Calculated properties

α-cristobalite SiO2(101) with a single-silanol surface concentration of 4.9 × 10¹⁴ cm⁻², reaction O-AlMe2* + H2O2 → O-AlMe(OOH)* + CH4 (co-reactant's ligand exchange; following O-H* + AlMe3 → O-AlMe2* + CH4; the grafted Al is bonded to one O and one OH of the surface), calculated in a cell of 1.63 square nanometers / transition-state theory on HSE06-D3(BJ)//r2SCAN+rVV10 with a CCSD(T) cluster correction (remark: r2SCAN+rVV10 missed its lab check on barriers) / log10 of the rate of crossing the barrier in s⁻¹ (from the gas at 1 Torr, per free site, 100 °C): -0.9 / log10 of the rate of crossing the barrier in s⁻¹ (from the gas at 1 Torr, per free site, 200 °C): -0.4 / log10 of the rate of crossing the barrier in s⁻¹ (from the gas at 1 Torr, per free site, 300 °C): 0.0 / log10 of the rate of crossing the barrier in s⁻¹ (from the gas at 1 Torr, per free site, 400 °C): 0.2 / log10 of the rate constant of crossing the barrier in s⁻¹ (from the adsorbed state, 100 °C): 0.1 / log10 of the rate constant of crossing the barrier in s⁻¹ (from the adsorbed state, 200 °C): 2.7